Computed values

ωB97M-V//r²SCAN+rVV10 predicts that the reaction O-[C6H15Si]* + MoO2Cl2 → O-MoOCl2(O[C6H15Si])* at a full inhibitor layer of butyl(dimethylamino)dimethylsilane (bound by SiMe2(nBu)(NMe2) + H* → SiC6H15* + C2H7N; 2.1 per nm²), less one molecule per cell, on amorphous SiO$_2$ with 4.1 OH per 100 Å² of surface (A = 1.45 nm² per cell) (remark: not checked against measurements; an unconfirmed saddle; one patch of a glass that a learned potential made; the slab has a lower form) has an energy of the transition state with respect to the separated reactants of 0.88 eV and an activation barrier relative to the adsorbed state of 1.55 eV.

rev-vdW-DF2//r²SCAN+rVV10 gives the reaction [C5H4N]* + RuCp2 → C5H5* + [C5H4N]Ru(C5H5)* (RuCp2 = bis(cyclopentadienyl)ruthenium) at a full inhibitor layer of pyridine (bound by pyridine → C5H4N* + ½ H2; 4.5 per nm²) on clean TiN(100) (A = 1.78 nm² per cell) (remark: not checked against measurements; from a constrained structure, not a true saddle) an energy of the transition state with respect to the separated reactants of 5.70 eV and an activation barrier relative to the adsorbed state of 6.23 eV.